First-principles data

Zr₂AlC (R3m, no. 160) / hybrid DFT (HSE06) / enthalpy of formation: -0.8 eV per atom